Simulation summary

Crystal; Symmetry; Functional; Energy of formation [eV/atom]
Sr2OsC2 (strontium osmium carbide); Pnma; DFT (PBEsol); 0.04
ReGa2Ge; P42/mnm; r2SCAN meta-GGA; -0.08
MgAl2SiAs4; Pc; r²SCANh; -0.52
Ta4Al2C5 (tantalum aluminum carbide); P-3m1; DFT (PBEsol); -0.45